Q: What does r²SCAN give for interstitial chlorine segregated at the NiSi0.5Ge0.5(10-1)/Si0.5Ge0.5(111) interface (1.88×10¹⁴ per cm²) (remark: the Fermi level reaches a band edge; an idealized interface; this method failed its lab check)?
A: The change in n-type Schottky barrier height (doped − undoped) is 0.24 eV.